Simulation summary

YSc3Ni4 (R-3m), neutral Sc-on-Ni antisite (11-fold site), 32-atom cell, from the pure elements; r2SCAN meta-GGA; formation energy: 2.0 eV
YHfCu4 (P4/mmm), (110) surface, 9.4 Å film; DFT (PBEsol); surface energy γ: 1.4 J m⁻²
SrSnO3 (Imma), Rh substituting for Sn, 25% Rh; AM05; computed largest gap near E_F: 0.627 eV; computed occupied-unoccupied gap: 0.000 eV; vs lab value: undoped SrSnO3 (Pnma): band gap 4.16 eV
V2PdAgS4 (P-3m1), (11-20) surface, 7.8 Å film; r2SCAN meta-GGA (remark: doubtful); average DOS within approximately ±0.2 eV of the Fermi level: 0.307 states/eV per atom; spin polarisation near the Fermi level: 41.40 %; maximum local spin moment: 1.820 μ_B
PbZrO4 (I41/a), (110) facet, d_slab = 7.4 Å; r²SCAN+rVV10; valence band maximum below the vacuum level: 6.5 eV
NbCoAl5 (P4/mmm); PBEsol+DMFT; largest persistent d-electron local moment in the paramagnet: 0.132 μ_B; max. d-shell μ_inst: 1.728 μ_B; mass enhancement factor: 1.105
Ba2EuReO6 (Fm-3m), (110) surface, 6.0 Å film; DFT (PBEsol) (remark: not the ground state); average DOS within approximately ±0.2 eV of the Fermi level: 0.505 states/eV per atom; spin polarisation near the Fermi level: 71.27 %; maximum local spin moment: 6.454 μ_B
SnPd4Mg5 (P4/mmm), Ca_{Mg} (site 3 of 3), substituted fraction x = 1/20; r2SCAN meta-GGA; cell length a: 3.144 Å; c-axis lattice parameter: 17.75 Å; average nearest-neighbor distance at the 4-coordinate dopant site: 2.934 Å; volume change per atom: 1.465 %
AuNaS2O8 (P21/c), V_{O}^{0} (site 1 of 4), 48-atom cell, chemical potentials of the pure elements; r²SCAN+rVV10 (remark: doubtful: it includes the strain energy of another functional's geometry); formation energy: 2.5 eV
Cu4Ag2Ni (I4mm), (100) facet, d_slab = 4.1 Å; MACE-MPA-0 (machine-learned potential) (remark: doubtful: the cells may differ in a second way, such as a distortion that only some of them made, so their differences needn't come from the stated change); surface energy γ: 1.3 J m⁻²
ZnBaCO3F2 (P63/m), B_{C}, 16.7% B-doped; evGW@r²SCAN; computed largest gap near E_F: 5.080 eV; computed occupied-unoccupied gap: 3.659 eV
Al3NP2 (P3m1), V_{P}^{0} (site 1 of 4), 48-site supercell; r2SCAN meta-GGA (remark: doubtful: the moment doesn't fit the electron count, so bands are partly filled on this k-mesh); total magnetization of the cell: 0.501 μ_B; maximum local spin moment: 0.027 μ_B
AgCuMgI4 (I-4); HSE06 hybrid DFT; density: 4.594 g/cc; nearest-neighbor distance averaged over all atoms: 2.693 Å; cell length a: 6.418 Å; c-axis lattice parameter: 12.35 Å; average distance between Cu and its 4 nearest neighbours: 2.649 Å; average distance between Ag and its 4 nearest neighbours: 2.863 Å
Mo7W5 (C2/m), Mn_{W} (next to 6 Mo and 2 W), substituted fraction x = 1/15; r²SCAN+rVV10; average DOS within approximately ±0.4 eV of the Fermi level: 0.514 states/eV per atom; spin polarisation near the Fermi level: 6.23 %; maximum local spin moment: 3.338 μ_B
Zn2CdSTe2 (I-4m2), (100) facet, d_slab = 8.4 Å; HISS; computed min. direct gap: 2.400 eV
CoTe2 (C2/m); MS-PBEl; average DOS within approximately ±0.2 eV of the Fermi level: 0.383 states/eV per atom
Y4Sb3Bi (Pm-3m), Se_{Bi}, substituted fraction x = 1/4; HSE06 hybrid DFT; computed occupied-unoccupied gap: 0.000 eV
Ni3PtSi4 (P21/m), (010) facet, d_slab = 6.8 Å; HSE06 hybrid DFT; computed band gap: 0.0 eV
Ga2B4As3Sb3 (P3m1), neutral As-on-B antisite (site 2 of 4), 36-atom cell; HSE06 hybrid DFT; maximum local spin moment: 0.000 μ_B
Sc3Pd2Al2Ga2 (Pm); MS-PBEl; average DOS within approximately ±0.4 eV of the Fermi level: 0.549 states/eV per atom
GaZn2CaSi (I-4m2), Pb_{Ga}, substituted fraction x = 1/5; r2SCAN meta-GGA; cell length a: 4.120 Å; c-axis lattice parameter: 11.12 Å; average nearest-neighbor distance at the 8-coordinate dopant site: 2.878 Å; volume change per atom: 3.743 %
Al2GaY (P4/mmm), Si_{Al}, substituted fraction x = 1/16; HSE06 hybrid DFT; average DOS within approximately ±0.4 eV of the Fermi level: 0.303 states/eV per atom
cubic Sc2O3 (Ia-3), Y substituting for Sc (site 2 of 2), 1 in 16; HISS; computed largest gap near E_F: 6.670 eV; computed occupied-unoccupied gap: 6.670 eV; vs lab value: undoped Sc2O3 (Ia-3): band gap 6.0 eV (approximate)
ordered Hf0.5Zr0.5S2 (P2/m); vdW-DF3-opt1; computed band gap: 0.9 eV
PbCs2BrI3 (Immm); r2SCAN meta-GGA; hole effective mass (harmonic mean over directions): 0.315 m₀
TiHfSr2O6 (C2/m), Sn_{Ti}, substituted fraction x = 1/4; r²SCAN+rVV10; energy of substitution: 4.7 eV
C40 WSi2, Mg_{W}, substituted fraction x = 1/9; r2SCAN meta-GGA; cell length a: 4.635 Å; c-axis lattice parameter: 6.555 Å; average nearest-neighbor distance at the 10-coordinate dopant site: 2.653 Å; volume change per atom: 1.565 %
Ir5WTi6 (Cmmm), V_{Ir}^{0} (site 3 of 3), 36-site supercell; DFT-LDA; average DOS within approximately ±0.4 eV of the Fermi level: 0.773 states/eV per atom
Pd4Sr2P3 (I-4m2); r2SCAN meta-GGA; ΔE_f: -1.0 eV per atom
NiInSb (F-43m), (110) facet, d_slab = 10.9 Å; HSE06 hybrid DFT; average DOS within approximately ±0.2 eV of the Fermi level: 0.243 states/eV per atom
ZnS2C2O6F6 (R-3), 2D form, thickness 1 layer; DFT-LDA; effective mass of electrons: 1.49 m₀
Cu5Rh (R32); r²SCAN+SOC (remark: doubtful: it includes the strain energy of another functional's geometry); ΔE_f: 0.0 eV per atom